{"formula": "γ-InSe (R3m) with 2 at.% of the Se sublattice occupied by As (3.4×10^20 cm^-3)", "case": "3D bulk layered phase, charge-neutral ordered dopants, site bonded to 3 In, lower half of its layer along z, undoped r2SCAN+rVV10 cell, 3m dopant site, no spin-orbit", "xc": "r2SCAN on r2SCAN+rVV10 geometries", "remark": "not checked against measurements; another form is close in energy, and other methods may prefer it", "free holes per dopant": 1}